formula & space group & system & theory & remark & result \\
\hline
ZnBeS$_{2}$ & I$\bar{4}$2d & - & HSE06+D3 & - & volume 16.3 A^3/atom \\
K$_{15}$BaO(CN$_{2}$)$_{7}$(OH) & Cm & - & r²SCAN+rVV10 & - & magnetic moment per atom 0.00 μB/atom \\
SrRhZn & P4/nmm & - & r²SCAN+rVV10 & - & formation energy per atom -0.32 eV/atom \\
Be2SeS & Pmc21 & - & HSE06 hybrid DFT & - & magnetic moment per atom 0.00 μB/atom \\
HoScB$_{4}$ & P6/mmm & (10$\bar{1}$3)-oriented surface & r2SCAN meta-GGA & - & surface energy γ 2.47 J/m^2 \\
Co2Pt9 & C2/m & - & r2SCAN meta-GGA & - & B$_{0}$ 246 GPa \\
Ga4Al2O9 & C2/m & - & HSE06 hybrid DFT & - & calculated smallest direct gap 4.65 eV; calculated E$_{gap}$ with SO coupling 4.62 eV; calculated density 5.24 g/cm3; formation energy with respect to competing phases 4 meV per atom \\
Fe$_{2}$SbTe$_{3}$ & P2$_{1}$ & - & r2SCAN meta-GGA & - & largest site-resolved magnetic moment 2.86 μB; volume magnetization μ$_{0M}$ 0.00 T; unsigned degree of spin polarisation at E$_{F}$ 0.00 %; energy of the lowest non-ferromagnetic order relative to the ferromagnetic state -37 meV per magnetic atom \\
Sc2InGe2 & P4/mbm & - & r2SCAN meta-GGA & - & B$_{0}$ 79 GPa \\
SnS & P6$_{3}$mc & - & G₀W₀@r²SCAN (with r²SCAN's spin-orbit coupling added) & - & calculated spin-orbit-corrected G0W0 minimum direct gap 1.77 eV; calculated difference between the direct and fundamental band gaps (G0W0+SOC) 1.08 eV \\
PbTa2S4 & Pmc21 & - & r2SCAN meta-GGA & - & calculated density 7.84 g/cm3; formation energy with respect to competing phases 41 meV per atom; E$_{coh}$ 5.46 eV/atom; density of states at the Fermi level 0.12 per eV per atom \\
YMnB2 & Pnma & - & r2SCAN meta-GGA & - & E(lowest collinear) − E(noncollinear) 24.8 meV per magnetic atom; energy gain of noncollinear order at fixed geometry 35.9 meV per magnetic atom; energy lowering from the most stable planar or collinear to a non-coplanar spin structure 0.0 meV per magnetic atom; E(trial's own order) − E(lowest order found, collinear or not) 24.8 meV per magnetic atom; relative spin angle θ for the closest neighbors that are not collinear 90 °; net magnetic moment per magnetic atom with unconstrained spin directions 0.00 μB \\
Rb$_{3}$LiMgCl$_{6}$ & R$\bar{3}$c & - & HSE06 hybrid DFT & - & calculated smallest direct gap 6.73 eV \\
kagome FeSn & - & (0001)-oriented surface & RPBE & - & O adsorption energy (RPBE) -0.15 eV \\
PbZnAlF$_{7}$ & C2/c & ion: Mn2+ & r²SCAN+U, scaled to measurement & - & Mn²⁺ luminescence energy from r2SCAN+U 2.29 eV \\
HfCu$_{6}$Ga$_{6}$ & Immm & - & r2SCAN meta-GGA & - & calculated density 9.04 g/cm3; formation energy with respect to competing phases -25 meV per atom; E$_{coh}$ 3.83 eV/atom; density of states at the Fermi level 0.21 per eV per atom \\
CsTlZrF$_{8}$ & C2/c & (100)-oriented surface & r2SCAN meta-GGA & - & surface energy γ 0.19 J/m^2 \\
(H3O)3Cd3(HCl)3I6ClF2 & Cm & - & r²SCAN+rVV10 & - & B$_{0}$ 16 GPa \\
CsScZr$_{2}$SbTe & P4mm & - & r2SCAN meta-GGA & - & magnetic moment per atom 0.00 μB/atom \\
CmSb$_{12}$As$_{11}$Te$_{36}$ & Cm & - & r²SCAN+rVV10 & - & volume 31.6 A^3/atom \\
Co$_{10}$Ni$_{3}$Si$_{30}$ & R$\bar{3}$m & (0001)-oriented surface & the study of adsorption in HSE06 (starting from r²SCAN's structures) & - & H adsorption energy (HSE06) -0.62 eV; S adsorption energy (HSE06) -0.20 eV; HSE06 adsorption energy of H relative to that of S -0.42 eV \\
Be11RhSe12 & C2 & (001) surface & r2SCAN meta-GGA & perhaps lowered by a distortion & surface energy γ 0.34 J/m^2 \\
Ti$_{11}$Mo$_{5}$N$_{15}$ & P3m1 & - & r2SCAN meta-GGA & - & calculated density 6.62 g/cm3; formation energy with respect to competing phases 65 meV per atom; E$_{coh}$ 6.34 eV/atom; density of states at the Fermi level 0.46 per eV per atom \\
LiSbTe$_{2}$ & R$\bar{3}$m & (10$\bar{1}$4)-oriented surface & r²SCAN+rVV10 & - & E$_{vac}$ − E$_{VBM}$ 4.62 eV \\
Ni$_{19}$FeO$_{20}$ & C2/m & - & r²SCAN+U & - & largest site-resolved magnetic moment 3.41 μB; volume magnetization μ$_{0M}$ 0.00 T; energy of the lowest non-ferromagnetic order relative to the ferromagnetic state -106.1 meV per magnetic atom \\
Ti$_{32}$CuC$_{12}$N$_{16}$ & R32 & no spin & r2SCAN meta-GGA & - & formation energy per atom -1.46 eV/atom \\
Zr3Be4Bi2 & P-3m1 & - & r²SCAN+rVV10 & - & G 40 GPa; Young's modulus 103 GPa \\
Cd$_{14}$GeTe$_{16}$ & P1 & - & r²SCAN+rVV10 & - & volume 34.4 A^3/atom \\
NiPt4Ga2 & Ibam & (110) surface & r2SCAN meta-GGA & on (110), O next to Ga and Pt, H to Pt & dissociative chemisorption energy of H$_{2}$O with fragments on neighbouring sites at the r²SCAN level -0.33 eV \\
Ti$_{3}$Hg$_{2}$B$_{4}$ & P$\bar{3}$m1 & - & r²SCAN+rVV10 & - & G 84 GPa; Young's modulus 215 GPa \\
Ir23Ge3O3 & P-1 & - & r2SCAN meta-GGA & - & magnetic moment per atom 0.00 μB/atom \\
Nd$_{7}$Pt$_{3}$ & P6$_{3}$mc & - & r2SCAN meta-GGA & 4f moments left out & magnetic moment per atom 0.00 μB/atom \\